crystal & space group & functional & result & measured \\
\hline
PdPt3Se4 & P42/m & r2SCAN & ρ 10.55 g/cm³; energy above the convex hull of competing phases 15 meV atom⁻¹; cohesive energy 4.29 eV per atom & - \\
LaOSe & P2$_1$/c, #14 & r2SCAN & ρ 5.90 g/cm³; energy above the convex hull of competing phases 89 meV atom⁻¹; cohesive energy 5.88 eV per atom & - \\
Au$_2$TlSb & P-6m2, #187 & r2SCAN & ρ 12.47 g/cm³; energy above the convex hull of competing phases 65 meV atom⁻¹; cohesive energy 2.90 eV per atom; D(E$_F$) 0.36 per eV per atom & - \\
CoCu2Ga2 & I4/mmm & r2SCAN & ρ 8.90 g/cm³; energy above the convex hull of competing phases 40 meV atom⁻¹; cohesive energy 3.75 eV per atom; D(E$_F$) 0.27 per eV per atom & - \\
BaPb$_3$Dy$_2$Ta$_2$O$_{12}$ & P2$_1$, #4 & r2SCAN & ρ 9.20 g/cm³; energy above the convex hull of competing phases 32 meV atom⁻¹ & - \\
Ba2IrH5 & I4mm & r2SCAN & ρ 5.98 g/cm³; cohesive energy 3.53 eV per atom & - \\
ZnAlAsS & R3m, #160 & r2SCAN & ρ 3.89 g/cm³; energy above the convex hull of competing phases 3 meV atom⁻¹; cohesive energy 3.52 eV per atom & - \\
dimagnesium silicide (Mg$_2$Si) & P4$_2$/mnm, #136 & r2SCAN & ρ 1.73 g/cm³; cohesive energy 2.68 eV per atom; D(E$_F$) 0.092 per eV per atom & Mg2Si (Fm-3m): density 1.99 g/cm³ (300 K) \\
D019 Ti3Ga & P63/mmc & r2SCAN & ρ 5.48 g/cm³; energy above the convex hull of competing phases -1 meV atom⁻¹; cohesive energy 4.57 eV per atom; D(E$_F$) 0.60 per eV per atom & - \\
Hf4Zr6Ir9AuGe2Sb8 & Cm & r²SCAN+rVV10 & ρ 11.57 g/cm³; energy above the convex hull of competing phases 19 meV atom⁻¹; cohesive energy 6.50 eV per atom & - \\
SrCuBS$_4$ & P4$_2$/mnm, #136 & r2SCAN & ρ 3.02 g/cm³; energy above the convex hull of competing phases 55 meV atom⁻¹; cohesive energy 4.33 eV per atom & - \\
LaCd$_2$ZnP$_3$ & Cmcm, #63 & PBEsol & ρ 5.57 g/cm³; energy above the convex hull of competing phases 0 meV atom⁻¹ & - \\
PbCdTe2 & I-42d & r2SCAN & ρ 5.78 g/cm³; energy above the convex hull of competing phases 147 meV atom⁻¹; cohesive energy 2.50 eV per atom & - \\
ScHf2N2 & Immm & r2SCAN & ρ 10.17 g/cm³; energy above the convex hull of competing phases 128 meV atom⁻¹; cohesive energy 6.86 eV per atom; D(E$_F$) 0.46 per eV per atom & - \\
Hf$_3$TaBe$_4$Ge$_4$ & P-3m1, #164 & r2SCAN & ρ 10.09 g/cm³; energy above the convex hull of competing phases 68 meV atom⁻¹; cohesive energy 5.26 eV per atom; D(E$_F$) 0.23 per eV per atom & - \\
Pt$_{15}$Sn$_{14}$S$_{18}$ & R3, #146 & r2SCAN & ρ 9.23 g/cm³; energy above the convex hull of competing phases 115 meV atom⁻¹; cohesive energy 4.44 eV per atom & - \\
Rb$_6$PtGe$_2$S$_8$ & P-1, #2 & rev-vdW-DF2 & ρ 3.62 g/cm³; energy above the convex hull of competing phases 7 meV atom⁻¹ & - \\
LiAl$_5$S$_8$ & P-4, #81 & r2SCAN & ρ 2.27 g/cm³; energy above the convex hull of competing phases 25 meV atom⁻¹; cohesive energy 4.37 eV per atom & Li0.5Al2.5S4 (alloy, spinel, Fd-3m): density 2.65 g/cm³ (X-ray density) \\
PtZn4 & Im-3m & r2SCAN & ρ 8.09 g/cm³; energy above the convex hull of competing phases 69 meV atom⁻¹ & - \\
MoNCl & R3m & HSE06+D3 & ρ 5.87 g/cm³; energy above the convex hull of competing phases 615 meV atom⁻¹ & - \\
Y$_2$MnO$_5$ & C2/m, #12 & PBEsol & ρ 5.16 g/cm³; energy above the convex hull of competing phases 24 meV atom⁻¹ & - \\
ZrRuZnSn & F-43m, #216 & r²SCAN+rVV10 & ρ 9.20 g/cm³; cohesive energy 4.80 eV per atom & - \\
Y$_2$RhTa$_3$O$_6$F$_{12}$ & P-3, #147 & r²SCAN+rVV10 & ρ 5.51 g/cm³; energy above the convex hull of competing phases 105 meV atom⁻¹; cohesive energy 6.17 eV per atom & - \\
RbReN$_2$ & Fd-3m, #227 & r2SCAN & ρ 6.31 g/cm³; energy above the convex hull of competing phases 72 meV atom⁻¹; cohesive energy 4.77 eV per atom; D(E$_F$) 0.35 per eV per atom & - \\
stannic sulfide (SnS$_2$) & R-3m, #166 & r²SCAN+rVV10 & ρ 4.38 g/cm³; energy above the convex hull of competing phases -86 meV atom⁻¹; cohesive energy 3.73 eV per atom & SnS2 (P-3m1): density 4.5 g/cm³ (288 to 298 K), cohesive energy 3.49 eV per atom (heats of formation) \\
Ti$_2$CoRu$_2$IrAl$_2$ & R3m, #160 & PBEsol & ρ 9.42 g/cm³; energy above the convex hull of competing phases 7 meV atom⁻¹; D(E$_F$) 0.02 per eV per atom & - \\
CsTi$_2$V$_3$O$_{12}$ & R-3c, #167 & r²SCAN+U & ρ 3.44 g/cm³; energy above the convex hull of competing phases -4 meV atom⁻¹ & - \\
CaPbZr$_2$O$_6$ & Pmc2$_1$, #26 & r2SCAN & ρ 6.42 g/cm³; cohesive energy 6.48 eV per atom & - \\
HfPo$_2$Te$_3$ & Cmcm, #63 & vdW-DF-cx & ρ 7.99 g/cm³; energy above the convex hull of competing phases 45 meV atom⁻¹; D(E$_F$) 0.13 per eV per atom & - \\
LiTiPtIn & P4/nmm, #129 & r2SCAN & ρ 9.11 g/cm³; energy above the convex hull of competing phases 206 meV atom⁻¹; cohesive energy 4.13 eV per atom; D(E$_F$) 0.36 per eV per atom & - \\
Ga$_4$Sb$_3$P & I-42m, #121 & r2SCAN & ρ 5.31 g/cm³; energy above the convex hull of competing phases 31 meV atom⁻¹; cohesive energy 3.07 eV per atom & - \\
Pa$_2$ReC$_2$ & I4/mmm, #139 & r2SCAN & ρ 13.76 g/cm³; energy above the convex hull of competing phases 73 meV atom⁻¹; cohesive energy 7.49 eV per atom; D(E$_F$) 0.90 per eV per atom & - \\